[r2SCAN meta-GGA] cubic PtSrSi(111) surface [#198], top layer Pt, then 3 Si and, on the other side, top layer Sr, then Si: mean surface energy = 1.25 J/m², mean tensile surface stress averaged over directions = 0.1 N/m
[r2SCAN with HSE06 band edges] monoclinic ordered BeGeAs1.5P0.5 [#5], vacant arsenic site (Vac_As), under growth conditions most conducive to the defect, on the 2a site at (0, 0.77, 0): formation energy with Fermi level in mid gap = 2.08 eV
[r2SCAN meta-GGA] orthorhombic Hg2Sr(101) surface [#74], top layer 2 Hg, then Sr: outer atoms move out from slab middle (Hg) = 0.01 Å
[r2SCAN+rVV10 with HSE06 band edges] Y2Te3 [R-3m], interstitial Li, in the growth that favours it most: formation energy with Fermi level in mid gap = 0.00 eV